First-principles data

O vacancy near the amorphous Al2O3/amorphous SiO2 interface (at a depth of 1.7 Å in amorphous SiO2 from interface 1, 2-fold coordinated by Si) was studied in TASK (remark: one site in one model; not converged with the cell's size; the same calculation in HSE06 missed its lab check), where its ε(+2/0) − E_VBM, a-Al2O3 equals 2.07 eV.